With DFT-PBEsol, we obtain for the vanadium rhenium boride VRe4B3 [No. 140] an energy of formation of -0.31 eV/atom. Calculations on the tantalum tungsten oxide Ta2WO8 [No. 35] with DFT-r2SCAN yield an energy of formation of -2.81 eV/atom. With DFT-PBEsol, we obtain for intermetallic LaNi2In2 [No. 12] an energy of formation of -0.42 eV/atom. With r²SCAN+U, we obtain for Li16Ni4SiO4(PO4)7 [No. 1] an energy of formation of -2.42 eV/atom.